Formula; System; Method; Remark; Lowest eigenvalue of the elastic dipole tensor in charge state +1, with the Fermi level at the VBM (positive for lattice expansion) [eV]; Intermediate principal component of the defect elastic dipole in charge state +1, Fermi energy at the valence-band maximum, positive for a defect that expands the host [eV]; Highest elastic dipole principal value for the defect with charge +1, Fermi level at the top of the valence band (expansion positive) [eV]
beta-SiC; Ru atom occupying a Si lattice site (Ru_Si), ground-state configuration in each charge state; r²SCAN; not checked against measurements; 6.0; 6.0; 7.6